First-principles data

The (100) surface of Zr2PdAl2 (P4/mbm) (16.2 Å film) was studied in HSE06, where its DOS near E$_F$ (about ±0.2 eV) equals 0.262 states/eV per atom.